{"compound": "Li4In2GaBi", "space_group": "R-3m", "method": "PBEsol", "formation energy [eV atom⁻¹]": -0.31}
{"compound": "Ti2SiGe", "space_group": "Pmmm", "system": "+3% shear strain between [010] and [001]", "method": "WC", "density of electronic states g(E) within roughly 0.2 eV on either side of the Fermi level [states/eV per atom]": 0.557}
{"compound": "Al₅GaP₆", "space_group": "P31m", "system": "-0.8% biaxial strain in the (0001) plane", "method": "PET-MAD-S 1.6 (machine-learned potential)", "E_strain [meV per atom]": 1.607, "average in-plane normal stress (+ tensile, − compressive) [GPa]": -1.574}
{"compound": "SnTaS₂Se₂", "space_group": "P3m1", "method": "TPSS", "density of electronic states g(E) within roughly 0.2 eV on either side of the Fermi level [states/eV per atom]": 0.460}
{"compound": "siderite (ferrous carbonate)", "system": "on the lattice of MgCO3", "experimental value": "unstrained FeCO3 (calcite type, R-3c): ordered moment 5 μB (for Fe, neutron diffraction)", "method": "LDA", "density of electronic states g(E) within roughly 0.2 eV on either side of the Fermi level [states/eV per atom]": 1.011, "spin polarization P close to the Fermi level [%]": -100, "largest local magnetic moment (spin contribution) [μB]": 3.552}
{"compound": "full-Heusler TaRu₂Al", "method": "r2SCAN", "formation energy [eV atom⁻¹]": -0.83}
{"compound": "InNbS4", "space_group": "I-4", "method": "MACE-MPA-0 (machine-learned potential)", "formation energy [eV atom⁻¹]": -0.63}
{"compound": "Hf₂NbVSi₄", "space_group": "Pmmm", "method": "rSCAN", "density of electronic states g(E) within roughly 0.2 eV on either side of the Fermi level [states/eV per atom]": 0.520}
{"compound": "SrCaTiSnO6", "space_group": "P4mm", "method": "PBEsol", "softest optical mode frequency at q = 0 (negative if unstable) [cm^-1]": -103.4, "relative permittivity εr (electronic contribution, averaged over directions)": 4.959}
{"compound": "Sn2GeSi", "space_group": "Pm", "method": "PBE", "V/N [Å³/atom]": 28.8}
{"compound": "Al₂MnCu", "space_group": "P4/mmm", "method": "LDA", "magnetic moment [μB per atom]": 0.52}
{"compound": "SnSSe", "space_group": "P63mc", "system": "-0.8% biaxial strain in the (0001) plane", "method": "PBE+D3(BJ)", "theoretical min. direct gap [eV]": 0.902}